Task: estimate the rev-vdW-DF2 result for dissociation of adsorbed CH3F into CH3* and F* on Al-terminated θ-CuAl2(001) (remark: a structure isn't fully relaxed).
Answer: r(C···F) of the scissile bond in the transition structure 1.87 angstrom, imaginary frequency of the transition state (magnitude, rigid slab) 336 cm-1, net Bader charge of the adsorbate at the transition state -0.52 e and ZPE(TS) − ZPE(reactant state) -0.10 eV